[r2SCAN+rVV10] InSnTe3 in C2/m: second-order elastic constant C44 = 9.2 GPa, second-order elastic constant C55 = 7.3 GPa, second-order elastic constant C66 = 16.5 GPa, second-order elastic constant C15 = 9.8 GPa, second-order elastic constant C25 = -2.7 GPa, second-order elastic constant C35 = 2.5 GPa
[r2SCAN meta-GGA] Na₂Zn(SeO₄)₂·2H₂O in P1̄: second-order elastic constant C24 = 5.0 GPa, second-order elastic constant C25 = 1.2 GPa, second-order elastic constant C26 = 6.8 GPa, second-order elastic constant C34 = 9.9 GPa, second-order elastic constant C35 = -1.8 GPa, second-order elastic constant C36 = -2.4 GPa
[r2SCAN meta-GGA] CuLaP in P6₃/mmc: second-order elastic constant C11 = 206 GPa, second-order elastic constant C12 = 62.8 GPa, second-order elastic constant C13 = 56.1 GPa, second-order elastic constant C33 = 165 GPa, second-order elastic constant C44 = 66.6 GPa
[r2SCAN+rVV10] C₂₂H₂₈Cd₃N₂O₁₄P₂ in P1̄: second-order elastic constant C44 = 13.8 GPa, second-order elastic constant C55 = 15.6 GPa, second-order elastic constant C66 = 27.5 GPa, second-order elastic constant C14 = -6.3 GPa, second-order elastic constant C15 = -13.7 GPa, second-order elastic constant C16 = 22.5 GPa
[r2SCAN meta-GGA] Pt₂YSi in Cmcm: second-order elastic constant C44 = 54.3 GPa, second-order elastic constant C55 = 77.7 GPa, second-order elastic constant C66 = 88.7 GPa
[r2SCAN meta-GGA] AuCa₂N in Cmcm: second-order elastic constant C11 = 120 GPa, second-order elastic constant C12 = 34.3 GPa, second-order elastic constant C13 = 31.7 GPa, second-order elastic constant C22 = 112 GPa, second-order elastic constant C23 = 47.9 GPa, second-order elastic constant C33 = 129 GPa
[r2SCAN meta-GGA] CuGeF₆ in P2₁/c: second-order elastic constant C46 = 7.0 GPa
[r2SCAN+rVV10] C₂₂H₂₄O₁₆Pr₂ in P1̄: second-order elastic constant C45 = 1.1 GPa, second-order elastic constant C46 = 0.3 GPa, second-order elastic constant C56 = -1.2 GPa
[r2SCAN meta-GGA] Al₆ScY₅ in Immm: second-order elastic constant C44 = 73.0 GPa, second-order elastic constant C55 = 10.7 GPa, second-order elastic constant C66 = 71.9 GPa
[r2SCAN+rVV10] Cs₂P₂S₆ in Immm: second-order elastic constant C44 = 9.3 GPa, second-order elastic constant C55 = 5.6 GPa, second-order elastic constant C66 = 4.6 GPa
[r2SCAN meta-GGA] RuScY in P6̄2m: second-order elastic constant C11 = 135 GPa, second-order elastic constant C12 = 71.8 GPa, second-order elastic constant C13 = 81.4 GPa, second-order elastic constant C33 = 119 GPa, second-order elastic constant C44 = 37.7 GPa
[r2SCAN meta-GGA] ZnAu₃Pd in P1̄: second-order elastic constant C24 = -7.2 GPa, second-order elastic constant C25 = -1.8 GPa, second-order elastic constant C26 = -0.5 GPa, second-order elastic constant C34 = 6.5 GPa, second-order elastic constant C35 = -3.8 GPa, second-order elastic constant C36 = 12.5 GPa
[r2SCAN meta-GGA] CaPdAu3 in Cmcm (remark: elastically unstable): second-order elastic constant C11 = 170 GPa, second-order elastic constant C12 = 90.7 GPa, second-order elastic constant C13 = 53.6 GPa, second-order elastic constant C22 = 170 GPa, second-order elastic constant C23 = 79.5 GPa, second-order elastic constant C33 = 129 GPa
[r2SCAN+U] SrMgCrP₂O₈ in P1̄: second-order elastic constant C44 = 62.6 GPa, second-order elastic constant C55 = 41.2 GPa, second-order elastic constant C66 = 52.7 GPa, second-order elastic constant C14 = 14.7 GPa, second-order elastic constant C15 = 26.8 GPa, second-order elastic constant C16 = 7.6 GPa
[r2SCAN meta-GGA] RhHo₂Si₃ in P6₃/mmc: second-order elastic constant C11 = 277 GPa, second-order elastic constant C12 = 93.2 GPa, second-order elastic constant C13 = 50.8 GPa, second-order elastic constant C33 = 158 GPa, second-order elastic constant C44 = 68.0 GPa
[r2SCAN+rVV10] LiBr7 in P-1: second-order elastic constant C45 = -0.8 GPa, second-order elastic constant C46 = 0.4 GPa, second-order elastic constant C56 = 0.3 GPa
[r2SCAN meta-GGA] Zr₃SiN in Cmcm: second-order elastic constant C11 = 269 GPa, second-order elastic constant C12 = 126 GPa, second-order elastic constant C13 = 111 GPa, second-order elastic constant C22 = 249 GPa, second-order elastic constant C23 = 105 GPa, second-order elastic constant C33 = 335 GPa
[r2SCAN meta-GGA] IrZr₆Ge₂ in P6̄2m: second-order elastic constant C11 = 203 GPa, second-order elastic constant C12 = 85.8 GPa, second-order elastic constant C13 = 105 GPa, second-order elastic constant C33 = 162 GPa, second-order elastic constant C44 = 71.9 GPa
[r2SCAN meta-GGA] HfPd7 in Fm-3m: second-order elastic constant C11 = 227 GPa, second-order elastic constant C12 = 168 GPa, second-order elastic constant C44 = 97.4 GPa
[r2SCAN meta-GGA] Ti4Fe3Ni in Pmmm: second-order elastic constant C11 = 231 GPa, second-order elastic constant C12 = 71.2 GPa, second-order elastic constant C13 = 77.9 GPa, second-order elastic constant C22 = 219 GPa, second-order elastic constant C23 = 89.4 GPa, second-order elastic constant C33 = 234 GPa
[r2SCAN meta-GGA] Y2CuS in Cmcm: second-order elastic constant C11 = 137 GPa, second-order elastic constant C12 = 39.6 GPa, second-order elastic constant C13 = 80.6 GPa, second-order elastic constant C22 = 150 GPa, second-order elastic constant C23 = 50.8 GPa, second-order elastic constant C33 = 135 GPa
[r2SCAN meta-GGA] thiospinel CoRh2S4 in Fd-3m: second-order elastic constant C11 = 173 GPa, second-order elastic constant C12 = 71.7 GPa, second-order elastic constant C44 = 52.4 GPa
[r2SCAN+rVV10] ordered Ba₀.₅Sr₀.₅As₂ in Pm: second-order elastic constant C46 = 7.7 GPa
[r2SCAN meta-GGA] Pt₂PdB₂ in Cc: second-order elastic constant C44 = 81.5 GPa, second-order elastic constant C55 = 85.6 GPa, second-order elastic constant C66 = 105 GPa, second-order elastic constant C15 = 54.0 GPa, second-order elastic constant C25 = -6.7 GPa, second-order elastic constant C35 = -20.3 GPa